Simulation summary

r2SCAN predicts that ScPd2Au8 (C2/m, #12) has an unscreened Drude plasma energy of 4.50 eV, a minimum unscreened plasma energy over polarizations of 4.16 eV, a localized surface plasmon resonance quality factor −ε_1/ε_2 at 633 nm of 0.26, a solar absorptance of an opaque sample of 37 %, a fraction of daylight transmitted by a 10-nm-thick film of 23 % and a width of the photon-energy range with hyperbolic dispersion of 0.00 eV.

r²SCAN+rVV10 predicts that Na3CaEu2BiSb2 (Amm2, #38) has a Na–Bi nearest-neighbor distance of 3.09 Å, a Na–Sb nearest-neighbor distance of 3.09 Å, a Ca–Sb nearest-neighbor distance of 3.37 Å and a Eu–Sb nearest-neighbor distance of 3.41 Å.

r2SCAN gives Ca2MgZn16 (R3m, #160) a real permittivity ε′ at 633 nm of -12 and an imaginary permittivity ε″ at 633 nm of 31.

r²SCAN+U+rVV10 predicts that TaVI6 (P-31m) has a calculated E_gap of 0.15 eV.

r2SCAN gives CaNbPd6 (P4/mmm, #123) an electric field gradient V_zz at Ca of 0.59 ×10²¹ V/m², a η of the EFG at Ca of 0.00, a Ca quadrupolar coupling magnitude of 0.580 MHz, a Ca NQR frequency ν_NQR (highest line) of 0.124 MHz, an electric field gradient V_zz at Nb of -1.30 ×10²¹ V/m² and a η of the EFG at Nb of 0.00.

r2SCAN predicts that TaV5Mo6 (Immm, #71) has a width of the photon-energy range with hyperbolic dispersion of 0.00 eV and a mean ε2 over 800–2500 nm (interband only, no Drude term) of 34.

r2SCAN predicts that ordered CaPt2Sn0.5Ge1.5 (P-4m2, #115) has a Pt–Ge nearest-neighbor distance of 2.43 Å, a Pt–Sn nearest-neighbor distance of 2.63 Å and a Ca–Pt nearest-neighbor distance of 3.28 Å.

r²SCAN+rVV10 gives Li2TeI6 (R-3, #148) an in-plane (ab) electron effective mass of 3.8 m_0 and an effective mass of electrons along the crystallographic c axis of 1.7 m_0.

r2SCAN predicts that Ca3SbO6 (R-3) has a fractional change in magnetic moment per fractional change in volume of 0.13 and a bulk modulus of elasticity of 106 GPa.

r²SCAN + SOC predicts that Rb2KSbS4 (I-42m) has a valence-band spin splitting Δ_v of 0.00 meV and a magnitude of the conduction-band spin splitting of 0.00 meV.

r2SCAN predicts that CrNi5Cu2 (I4/mmm, #139) (remark: metallic, and in good metals electrons carry most of the heat) has a B/G of 2.13, a longitudinal sound velocity of 5.94 km/s, a transverse acoustic velocity of 3.19 km/s, an average sound speed v_avg of 3.56 km/s, a Θ_D of 478 K and a κ_ph,min of 1.4 W m-1 K-1.

r2SCAN gives Sr2MgRh4Sb3 (P-4m2, #115) an imaginary dielectric function ε_2 (interband only) at 0.5 eV of 53, an imaginary dielectric function ε_2 (interband only) at 0.75 eV of 38, an imaginary dielectric function ε_2 (interband only) at 1 eV of 32, an imaginary dielectric function ε_2 (interband only) at 1.25 eV of 21, an imaginary dielectric function ε_2 (interband only) at 1.5 eV of 16 and an imaginary dielectric function ε_2 (interband only) at 2 eV of 16.